DFT results

| Crystal | Case | Method | Minimum Co–Te interatomic distance in charge state 0 [Å] | Distance of the Co atom from the lattice site, charge 0 [Å] | Minimum Co–Te interatomic distance in charge state -1 [Å] | Distance of the Co atom from the lattice site, charge -1 [Å] |
|---|---|---|---|---|---|---|
| monoclinic As₂Te₃ | As-site Co, 4i site, CN = 6 (Te), mean d = 2.88 Å | hybrid DFT (HSE06) | 2.53 | 0.14 | 2.70 | 0.10 |